{"formula": "hydroxylated monoclinic HfO2(001), with 7.6 bridging OH per nm²", "case": "surface O atom (bonded to H and 2 Hf; donating an H bond to F; 0.2 Å below the adsorbate-free surface's top heavy atom) beside reacted F2 (split into 2 × F (on Hf)), coverage 0.95 per nm²", "xc": "r²SCAN on r²SCAN+rVV10 geometries", "remark": "other products may be lower", "O Bader charge (ground state) [e]": -1.32, "Bader charge of O with the core hole (hole charge included) [e]": -0.87}